When Si–O bond cleavage in Si(OH)2F-OSiH3 (a cluster model of SiO2) by H3PO4 in aqueous solution (1 further explicit water, etchant at 1 mol/L, associative path) is calculated with ωB97M-V/SMD//B3LYP-D4 (remark: this method missed its lab check), the gas-phase electronic part of the Gibbs energy barrier at 25 °C is -41.3 kJ/mol, the continuum solvation part of the Gibbs energy barrier at 25 °C is 32.9 kJ/mol, the zero-point part of the Gibbs energy barrier at 25 °C is 6.7 kJ/mol, the thermal enthalpy part of the Gibbs energy barrier at 25 °C is -5.1 kJ/mol and the entropic (-TΔS) part of the Gibbs energy barrier at 25 °C is 64.2 kJ/mol.